* PdPtGeSi (P4mm, no. 99): PBEsol calculated bandgap energy 0.00 eV
* VMo3N4 (P63/mmc): MACE-MPA-0 (machine-learned potential) formation enthalpy -0.52 eV/atom
* marcasite FeTe2 (Pnnm), (001) surface, 3.8 Å film: PBEsol DOS within ~0.2 eV of EF 1.039 states/eV per atom, degree of spin polarisation around EF -29.49 %, largest atomic spin magnetic moment 1.453 Bohr magnetons
* KCl, (001) thin film, approximately 12 Å thick, with Na on the outermost K sites: PBEsol ionization potential (IP) 6.78 eV
* Hf2ZrTiO8 (P-42m, no. 111), neutral missing O atom (4-fold site), supercell size: 24 atoms, reference: pure elements: PBE (remark: doubtful: it includes the strain energy of another functional's geometry) formation enthalpy 5.48 eV
* (1 0 0) HfCoNiSi2 surface (P4/nmm, no. 129), film thickness 3.7 Å: r2SCAN calculated bandgap energy 0.00 eV
* W (Im-3m), (111) surface, 14.6 Å film: r2SCAN+rVV10 DOS within ~0.2 eV of EF 0.392 states/eV per atom
* SiH (P-3m1, no. 164), 2D sheet, N = 3 layers: PBE0@PBE electron affinity (EA) 2.38 eV
* B2CTe (R3m), sheet, 4 layers: rev-vdW-DF2 (remark: doubtful) E_vac − EF 3.26 eV
* MgZnF4 (P-421m): LDA calculated bandgap energy 4.32 eV
* chromatite (CaCrO4), (1 1 0) face, film thickness 7.8 Å: B3LYP (remark: doubtful) calculated bandgap energy 3.87 eV
* (10-10) wurtzite HgTe surface (P63mc, no. 186), film thickness 12.0 Å: PBE ionization potential (IP) 4.82 eV; vs experiment: HgTe (F-43m): ionisation energy = 5.5 eV (photoelectric threshold)